DFT results

Formula	Space group	System	Method	Remark	Result
amorphous GeO2 network	-	reaction Ge-O + HBr → Ge-Br + H-O of one molecule with one Ge-O bond, at a single Ge–O bond (length 1.74 Å) picked for a low-lying product, the Ge attacked having 4 O bonded and the O leaving having 2 Ge, angled 136° to the bond, TS	r2SCAN+rVV10	a learned potential made the glass; the attacked bond doesn't fully break	Bader charge on the attacked Ge atom 2.46 e; Bader charge of the leaving oxygen -1.24 e; net Bader charge on the reacting molecule's Br -0.53 e; net Bader charge on the transferring H 0.51 e
ordered Hf0.5Zr0.5O2	Pc	hydrogen–titanium complex (H(i)–Ti(Hf)), C1-symmetric defect in the 0 charge state, polar orthorhombic host with alternating hafnium and zirconium (001) planes	PBEsol at r2SCAN's lattice	-	d(H–O) at the defect 0.988 Å; d(H···O) from the defect H to the closest acceptor it faces 2.069 Å